First-principles data

With DFT (r2SCAN), we obtain for monoclinic Ba<sub>3</sub>HfTa<sub>4</sub>O<sub>15</sub> [#7] a volume of 14.1 Å³/atom.